DFT results

HSE06 on r²SCAN geometries run on amorphous In-Ga-Zn oxide (In:Ga:Zn = 2:1:3), Zn atom (bonded to 4 O at 1.97 to 2.05 Å), defect-free, quenched sample 5 (remark: such values missed their lab check; a learned potential made the glass) finished: ⁶⁷Zn NQCC (C_Q) = -10.8 MHz
HSE06 on r²SCAN geometries run on amorphous gallium zinc oxide with an atomic Ga:Zn ratio of 2:1, Zn atom (bonded to 4 O; 2.51 Å from the defect) at interstitial H (charge -1; as a hydroxyl; nearest metals Ga at 2.4 Å, Zn at 2.5 Å, Zn at 2.6 Å, Zn at 2.6 Å and Ga at 2.7 Å) (remark: such values missed their lab check; a learned potential made the glass; metals trap two of the electrons; includes a lasting rearrangement of the glass) finished: ⁶⁷Zn NQCC (C_Q) = 23.8 MHz
HSE06 on r²SCAN geometries run on amorphous gallium zinc oxide with an atomic Ga:Zn ratio of 1:2, Zn atom (bonded to 3 O at 1.87 to 1.95 Å), defect-free, quenched sample 4 (remark: such values missed their lab check; a learned potential made the glass) finished: ⁶⁷Zn NQCC (C_Q) = 49.4 MHz
HSE06 on r²SCAN geometries run on amorphous gallium zinc oxide with an atomic Ga:Zn ratio of 1:1, Zn atom (bonded to 4 O; 3.91 Å from the defect) at an O vacancy holding two H (charge +2; as one H on metal and a hydroxyl; the missing O was bonded to 2 Ga and 1 Zn; nearest metals Zn at 1.7 Å, Ga at 1.8 Å, Ga at 3.0 Å, Ga at 3.1 Å and Ga at 3.6 Å) (remark: such values missed their lab check; a learned potential made the glass; includes a lasting rearrangement of the glass) finished: ⁶⁷Zn NQCC (C_Q) = -20.8 MHz
LAK on r²SCAN geometries run on amorphous indium zinc oxide with an atomic In:Zn ratio of 1:2, Zn atom (bonded to 4 O; 3.79 Å from the defect) at interstitial H (charge -1; as a hydroxyl; nearest metals In at 2.4 Å, Zn at 2.5 Å, Zn at 2.5 Å, In at 2.6 Å and Zn at 3.4 Å) (remark: such values missed their lab check; a learned potential made the glass; it may ionize in a larger cell; metals trap two of the electrons, and in HSE06 such forms are almost never as stable as charge +1) finished: ⁶⁷Zn NQCC (C_Q) = 18.2 MHz
LAK on r²SCAN geometries run on amorphous gallium zinc oxide with an atomic Ga:Zn ratio of 1:5, Zn atom (bonded to 4 O; 2.80 Å from the defect) at an O vacancy (charge +2; the missing O was bonded to 1 Ga and 3 Zn; nearest metals Zn at 2.2 Å, Zn at 2.4 Å, Zn at 2.8 Å, Ga at 2.9 Å and Ga at 3.1 Å) (remark: such values missed their lab check; a learned potential made the glass; includes a lasting rearrangement of the glass) finished: ⁶⁷Zn NQCC (C_Q) = 13.0 MHz